diamond cubic silicon, Zn_Si-Zn_Si pair, net spin 2 μB at charge 0 and 1 μB at charge -1 | DD-r2SCAN (remark: the spin is unsure) | (0/1−) acceptor level above the valence band 0.30 eV | (0/1−) acceptor level below the conduction band 0.85 eV
ordered Mg0.5Zn0.5O (Pmc2_1), W_Zn defect, an ordered alloy | DD-RSH-CAM (remark: spin-orbit coupling matters here, and is left out; less sure for a partly filled d or f shell; the host's gap may be too wide) | (1+/0) donor level above the valence band 5.54 eV | (1+/0) donor level below the conduction band 0.19 eV
low quartz (silica), H_i-F_O pair, net spin 1 μB at charge -1 and 0 μB at charge -2 | r2SCAN meta-GGA (remark: it has rearranged away from the named sites; one charge is never the lowest (negative U); the pair isn't bound at some charges; this method missed its lab check) | (1−/2−) double acceptor level above the valence band 5.48 eV | (1−/2−) double acceptor level below the conduction band 1.13 eV
rock-salt magnesium oxide, Va_Mg defect, net spin 1 μB at charge -1 and 0 μB at charge -2 | r2SCAN meta-GGA (remark: less sure for a partly filled level; this method missed its lab check) | (1−/2−) double acceptor level above the valence band 0.65 eV | (1−/2−) double acceptor level below the conduction band 5.04 eV
alpha-gallium nitride, Sn_Ga-Mn_Ga pair, net spin 3 μB at charge +2 and 4 μB at charge +1 | r2SCAN meta-GGA (remark: the pair isn't bound at some charges; this method missed its lab check) | (2+/1+) double donor level above the valence band 0.37 eV | (2+/1+) double donor level below the conduction band 1.99 eV
4H-SiC (P63mc), B on C's site next to vanadium (V, which isn't a vacancy) on Si's site, in its lowest form at each charge | DD-r2SCAN (remark: the pair may not be bound; not checked against measurements) | (1−/2−) double acceptor level above the valence band 2.99 eV | pressure derivative of the (-1/-2) level position above the valence-band maximum 17 meV/GPa | pressure coefficient of the depth of the (-1/-2) charge transition level below the conduction band edge -14 meV/GPa
diamond (carbon), B_i defect, net spin 1 μB at charge 0 and 0 μB at charge -1 | HSE06 hybrid DFT (remark: the same atoms are lower as another defect; may be a broken-symmetry spin state; it has rearranged away from the named sites) | (0/1−) acceptor level above the valence band 3.06 eV | (0/1−) acceptor level below the conduction band 2.23 eV
ordered Mg0.25Zn0.75Se (P-43m), Rh_Zn defect, an ordered alloy | r2SCAN with HSE06 band edges (remark: less sure for a partly filled d or f shell; the host's gap may be too narrow) | (1+/0) donor level above the valence band 0.59 eV | (1+/0) donor level below the conduction band 2.05 eV | (0/1−) acceptor level above the valence band 2.15 eV | (0/1−) acceptor level below the conduction band 0.49 eV
F on Se's site in free-standing monolayer WSe2 (2H) under 2% biaxial compression | HSE06 hybrid DFT (remark: such values missed their lab check) | (1+/0) donor level above the valence band 1.02 eV | (1+/0) donor level below the conduction band 1.13 eV | vacuum-aligned ε(+1/0) -4.38 eV | (0/1−) acceptor level above the valence band 1.87 eV | (0/1−) acceptor level below the conduction band 0.28 eV | vacuum-aligned ε(0/-1) -3.53 eV
zinc-blende cadmium sulfide, Ir_Cd defect | DD-RSH-CAM (remark: spin-orbit coupling matters here, and is left out; less sure for a partly filled d or f shell) | (2+/1+) double donor level above the valence band 0.69 eV | (2+/1+) double donor level below the conduction band 1.99 eV | (1+/0) donor level above the valence band 1.12 eV | (1+/0) donor level below the conduction band 1.56 eV
MgZnSe2 (P-4m2), Rh on Mg's site, an ordered alloy | r2SCAN+rVV10 with HSE06 band edges (remark: less sure for a partly filled d or f shell; the host's gap may be too narrow) | (1+/0) donor level above the valence band 0.80 eV | (1+/0) donor level below the conduction band 2.15 eV | (0/1−) acceptor level above the valence band 2.33 eV | (0/1−) acceptor level below the conduction band 0.61 eV
Ta_i in a-SiCN:H ([H] = 39 at.%), mean over cells' lowest sites | r2SCAN meta-GGA (remark: not checked against measurements; the glass is a bond-switching model; an electronic state is unsure) | (3+/2+) triple donor level above the valence band 0.04 eV